{"formula": "Ti4SSe7", "sg": "P3m1", "xc": "rev-vdW-DF2", "DOS near EF (about ±0.4 eV) [states/eV per atom]": 0.527}
{"formula": "MnCoAs4", "sg": "P2/m", "case": "+2% isotropic strain within the (001) plane", "xc": "LAK", "total magnetic moment per atom [μB/atom]": 0.38}
{"formula": "MoVTe2Se2", "sg": "P3m1", "case": "+0.5% isotropic strain within the (0001) plane", "xc": "rev-vdW-DF2", "length of lattice vector a [Å]": 3.452, "lattice constant c [Å]": 13.24, "mass density [g/cc]": 6.803, "mean nearest-neighbour distance [Å]": 2.589, "minimum distance from Mo to its nearest neighbors [Å]": 2.560, "maximum first-shell bond length around molybdenum [Å]": 2.728}
{"formula": "Mo4S5Se3", "sg": "Cm", "case": "-2.4% isotropic strain within the (100) plane", "xc": "PET-MAD-S 1.6+D3(BJ) (machine-learned potential)", "volume [Å^3/atom]": 18.1}
{"formula": "B4AsSb3", "sg": "Amm2", "xc": "HSE06", "theoretical E_gap [eV]": 1.24}
{"formula": "PrN (praseodymium mononitride)", "sg": "Fm-3m", "xc": "r2SCAN", "total magnetic moment per atom [μB/atom]": 1.00}
{"formula": "1T-TiSe2", "sg": "P-3m1", "xc": "r2SCAN+rVV10", "DOS near EF (about ±0.2 eV) [states/eV per atom]": 0.196, "Fermi velocity averaged over the Fermi surface [10⁵ m/s]": 3.397}
{"formula": "GeC4", "sg": "R3m", "xc": "PBE", "heat of formation [eV/atom]": 0.79}
{"formula": "FeNbSe4", "sg": "P-6m2", "case": "+1.5% uniaxial strain along [11-20]", "xc": "r2SCAN", "theoretical E_gap [eV]": 0.00}
{"formula": "Rb2Ge2Cl3I3", "sg": "Pmmm", "xc": "PBE", "heat of formation [eV/atom]": -1.10}
{"formula": "GeSb2Te4 (GST124)", "case": "two-dimensional crystal", "xc": "HSEsol", "remark": "doubtful", "electron affinity χ [eV]": 4.89}
{"formula": "LuFe6Ge3Si3", "sg": "P-6m2", "case": "FM state", "xc": "r2SCAN", "remark": "doubtful: it includes the strain energy of another functional's geometry", "heat of formation [eV/atom]": -0.28}
{"formula": "YIn4N5", "sg": "C2/m", "case": "at the lattice parameters of YSc4N5", "xc": "MACE-MPA-0 (machine-learned potential)", "lowest zone-center optical phonon frequency (negative if imaginary) [cm-1]": 110.8}
{"formula": "CsFeTlF6", "sg": "Imma", "xc": "PBE+U", "length of lattice vector a [Å]": 7.650, "b-axis length [Å]": 8.144, "lattice constant c [Å]": 11.16}
{"formula": "NaLaSi4", "sg": "Pmmm", "xc": "PET-MAD-S 1.6 (machine-learned potential)", "volume [Å^3/atom]": 21.1}
{"formula": "HfSn3S7Se", "sg": "Pm", "case": "-1% axial strain in the [100] direction", "xc": "PBE+D3(BJ)", "maximum first-shell bond length around sulfur [Å]": 2.674, "average strain perpendicular to the loading direction [%]": 0.252}
{"formula": "Mg4GeSnO8", "sg": "P2/m", "xc": "r2SCAN", "volume [Å^3/atom]": 10.4}
{"formula": "BaPbHf2O6", "sg": "P4/mmm", "xc": "PBE", "remark": "doubtful", "effective mass of electrons [m₀]": 0.82}
{"formula": "rock salt lanthanum arsenide", "xc": "PBE+D3(BJ)", "remark": "doubtful", "DOS near EF (about ±0.2 eV) [states/eV per atom]": 0.104}
{"formula": "HfNbO4", "sg": "P21", "case": "on the lattice of HfTiO4", "xc": "PBEsol", "DOS near EF (about ±0.4 eV) [states/eV per atom]": 0.428}
{"formula": "ferruccite (NaBF4)", "sg": "Cmcm", "xc": "PET-MAD-S 1.6 (machine-learned potential)", "heat of formation [eV/atom]": -3.20, "observed": "formation enthalpy -1844.7 kJ/mol, or -3.1865 eV/atom (298 K)"}
{"formula": "body-centered cubic aluminum", "xc": "PBE", "mass density [g/cc]": 2.646, "mean nearest-neighbour distance [Å]": 2.802, "length of lattice vector a [Å]": 3.235, "average nearest-neighbor distance at the 8-coordinate Al site [Å]": 2.802, "observed": "Al (Fm-3m): density 2.7 g/cm³ (cast)"}
{"formula": "La2OSe2", "sg": "P2_1/c", "case": "+0.8% isotropic strain within the (001) plane", "xc": "PBEsol", "length of lattice vector a [Å]": 8.952, "b-axis length [Å]": 7.454, "lattice constant c [Å]": 7.315, "mass density [g/cc]": 6.235, "mean nearest-neighbour distance [Å]": 2.633, "minimum distance from La to its nearest neighbors [Å]": 2.393}
{"formula": "chalcopyrite copper aluminum sulfide", "xc": "PBE", "effective mass of electrons [m₀]": 0.21, "observed": "electron mass 0.12 m_e (single crystal, exciton reflectivity analysis)"}
{"formula": "Cr2CN", "sg": "P4/mmm", "case": "under 8 GPa", "xc": "PBEsol", "total magnetic moment per atom [μB/atom]": 0.66}
{"formula": "ZrSiN2O", "sg": "Cc", "xc": "MACE-MPA-0 (machine-learned potential)", "lowest zone-center optical phonon frequency (negative if imaginary) [cm-1]": 108.9}
{"formula": "Ga2NP", "sg": "Cm", "case": "+1.5% axial strain in the [001] direction", "xc": "LAK", "theoretical E_gap [eV]": 0.37}
{"formula": "MnSiO3", "sg": "R-3", "xc": "PBEsol", "lowest zone-center optical phonon frequency (negative if imaginary) [cm-1]": 173.2}
{"formula": "CoAgAl", "sg": "I4mm", "xc": "MS2", "volume [Å^3/atom]": 13.5}
{"formula": "Co2Ni2SiGe", "sg": "P3m1", "xc": "PET-OMat-S (machine-learned potential)", "K0 [GPa]": 198}
{"formula": "InGaAlP3", "sg": "Cm", "xc": "r2SCAN", "reciprocal of the direction-averaged inverse hole effective mass [m₀]": 0.275, "GH [GPa]": 46.55, "E_Hill [GPa]": 117.3, "ν_VRH": 0.260, "empirical-model Hv [GPa]": 7.029}
{"formula": "VSn2", "sg": "P6422", "case": "+2.4% uniaxial strain along [0001]", "xc": "PBEsol", "total magnetic moment per atom [μB/atom]": 0.22}